| Formula | Space group | Case | Theory | Computed direct band gap [eV] |
|---|---|---|---|---|
| AgPtO2 | C2/m | (1 1 0) slab, slab thickness = 8.8 Å | HISS | 0.871 |
| CsBr3 | Pnma | (0 1 0) slab, slab thickness = 13.1 Å | HISS | 4.027 |
| AlBN2 | R3m | - | vdW-DF-cx | 3.992 |
| Ga2InP3 | C2 | (1 0 0) slab, slab thickness = 17.7 Å | HISS+SOC | 2.101 |
| IrP2 | P21/c | (010) surface, 11.6 Å film | DFT-HSE06 | 0.749 |
| Cd3Mg2STe4 | Imm2 | (1 0 0) slab, slab thickness = 9.0 Å | DFT-HSE06 | 2.754 |
| PdSrF6 | R-3m | (11-20) slab, slab thickness = 10.9 Å | HISS | 5.178 |
| Mg3Hf2TiN6 | C2/m | (100) surface, 6.6 Å film | DFT-HSE06 | 1.887 |